Simulation summary

Ag2LiNaS4Sr2 [Cm] by DFT (PBEsol) => mean atomic volume 21.5 Å3/atom
Ca2PbSe3 [P-3m1] by DFT-LDA => orientationally averaged effective hole mass (harmonic average) 0.315 mₑ